We ran PET-OMat-S (machine-learned potential) on CaGe2O5 [P-1, #2] ((100) biaxial strain, ε = +1%) (remark: without LO-TO splitting) and found that its ω_max(Γ) is 790 cm-1. We ran GGA-PBEsol on KMg4SbBi2 [P4/mmm, #123] (uniaxially strained by +2.4% along [001], zero transverse strain) (remark: without LO-TO splitting) and found that its ω_max(Γ) is 261 cm-1. We ran PET-OMAD-S (machine-learned potential) on MgNbPt2 [P4/mmm, #123] and found that its minimum optical phonon frequency ω_min at the Γ point (imaginary modes negative) is 88.96 cm-1. When CaBiAsO6 [P312, #149] ((11-20) biaxial strain, ε = -0.5%) is calculated with r²SCAN, the minimum optical phonon frequency ω_min at the Γ point (imaginary modes negative) is 105.3 cm-1, the average high-frequency dielectric constant is 3.958 and the isotropically averaged refractive index n(λ → ∞) is 1.989.